Calculated properties

| Formula | Space group | System | Method | Density of states N(E) averaged over approximately E_F ± 0.4 eV [states/eV per atom] |
|---|---|---|---|---|
| titanium cobalt germanide (Ti4Co7Ge6) | Im-3m | V_{Ti}^{×} defect, supercell size: 34 atoms | GGA-PBEsol | 0.633 |